Simulation summary

Formula  Symmetry  Case  Functional  Remark  Result
In2PSb  R3m  neutral vacant In site (next to 1 P and 3 Sb), 32 atoms/cell  GGA-PBEsol  doubtful  M_tot per cell 0.012 μ_B; maximum local spin moment 0.001 μ_B
TaNb(010) slab  Cmmm  slab thickness = 9.3 Å  GGA-PBEsol  -  mean nearest-neighbor separation 2.754 Å; distance between the top and bottom atomic planes of the slab 6.792 Å; shortest interatomic distance d_min 2.748 Å
Ag2CuAl  Cm  -  PET-OMat-S (machine-learned potential)  -  shear modulus (VRH average) 31.95 GPa; E_VRH 86.87 GPa; Poisson's ratio (Voigt–Reuss–Hill average) 0.359; longitudinal sound speed in the polycrystalline material 4.218 km s⁻¹; polycrystalline shear wave velocity 1.976 km s⁻¹; Debye characteristic temperature from elastic data 265.4 K
calcite calcium carbonate  R-3c  -  B3LYP  -  theoretical energy band gap 7.35 eV